1. VNi6Si (space group P4/mmm), Pt substituting for Ni (next to 8 Ni and 4 Si), 4.17% Pt: TM (remark: doubtful: the average over energy may be far from the value at the Fermi level itself, and can even change the other way) density of electronic states g(E) within roughly 0.4 eV on either side of the Fermi level 0.836 states/eV per atom
2. antiferrodistortive strontium titanate, point defect Gd_Ti, 1-in-8 replacement: TASK total spin moment per cell 6 Bohr magnetons, maximum spin magnetic moment on a single atom 6.611 Bohr magnetons
3. CrTi2NbN4 (space group No. 10): GGA-PBEsol density of electronic states g(E) within roughly 0.4 eV on either side of the Fermi level 0.569 states/eV per atom, spin polarization near EF 10.62 %, maximum spin magnetic moment on a single atom 1.491 Bohr magnetons
4. scheelite scandium vanadate, point defect W_V, 1-in-8 replacement: r2SCAN meta-GGA a-axis lattice constant 4.877 angstrom, c-axis length 10.59 angstrom, ⟨d⟩ from the doped site to its 4 NNs 1.793 angstrom, change in average atomic volume 0.755 %